DFT results

Nb2CdC (R-3m) | anisotropic Eliashberg theory in PBEsol | superconducting transition temperature from anisotropic Eliashberg theory: 0.3 K
ZnGa₂S₄ (P4̄2m) | Boltzmann equation in r²SCAN | average lattice thermal conductivity at 300 K from the Boltzmann transport equation with r2SCAN: 15.90 W m⁻¹ K⁻¹
FeGaN₂ (I4̄2d) | r²SCANh | energy gap at the r²SCANh level: 2.72 eV | Eg,dir − Eg (r2SCANh): 0.29 eV
CsPS4 (C2/m) | DFT-LDA | TD-DFT optical penetration depth δp at λ = 30.4 nm: 213.9 nm | TD-DFT optical penetration depth δp at λ = 58.4 nm: 13.8 nm | reflectivity at 30.4 nm (TDDFT): 0.26 % | reflectivity at 58.4 nm (TDDFT): 9.7 % | ratio of the absorption depth at 30.4 nm to that at 58.4 nm: 15.5
LaTiO₂N (Ima2) | a calculation of effective masses (r²SCAN on HSE06's structure, without spin-orbit coupling) | minimum eigenvalue of the hole effective-mass tensor: 0.34 m_0 | highest hole effective mass in any crystal direction: 22.84 m_0 | separation ΔE between the top valence band and the next lower band at the hole band edge: 0.98 eV | minimum energy separation to the next conduction band for states near the CBM: 0.04 eV | minimum splitting between the top two valence bands near the VBM: 0.67 eV | r2SCAN mean effective mass m* of the heavier carrier type: 0.96 m_0
Sc6CoTe2 (P-62m) | r²SCAN+rVV10 | enthalpy of formation: -0.71 eV per atom
ThMo2B6 (Immm) | r2SCAN meta-GGA | cell volume per atom: 10.6 Å^3/atom
RbEuS2 (R-3m) | DFT-LDA | TD-DFT optical penetration depth δp at λ = 30.4 nm: 38.7 nm | TD-DFT optical penetration depth δp at λ = 58.4 nm: 14.3 nm | reflectivity at 30.4 nm (TDDFT): 0.57 % | reflectivity at 58.4 nm (TDDFT): 3.5 % | ratio of the absorption depth at 30.4 nm to that at 58.4 nm: 2.7
Sr₃WO₄F₄ (P4̄3m) | an optimally tuned hybrid (PBE-based) | tuned fraction of short-range exact exchange: 27.7 % | mean-square spread of the Wannier orbital chosen for optimal tuning: 4.19 Å²
GaB2F7 (P1) | r²SCAN+rVV10 | calculated density: 2.82 g/cm^3 | E_hull (compound itself excluded from the hull): 16 meV atom⁻¹
BaN2 (P3121) | r2SCAN meta-GGA | net magnetization: 0.00 μB/atom
Mg₄ScPS₄ (Cm) | a calculation of effective masses (r²SCAN on HSE06's structure, without spin-orbit coupling) | r2SCAN mean effective mass m* of the heavier carrier type: 0.34 m_0
LiPbSb2 (P-3m1) | r2SCAN meta-GGA | enthalpy of formation: -0.13 eV per atom
BaCu₂As₄ (I4/mmm) | HSE06 hybrid DFT | theoretical band-gap energy: 0.00 eV
KLi(NO3)2 (P-4) | r2SCAN meta-GGA | calculated density: 1.96 g/cm^3 | E_hull (compound itself excluded from the hull): 54 meV atom⁻¹ | cohesive energy Ec: 3.89 eV per atom
LiIn₃Bi (R3m) | r²SCAN+rVV10, for the best-conducting or the mean polarisation | interband onset energy (interband ε₂ = 1, best-conducting or average polarisation): 0.52 eV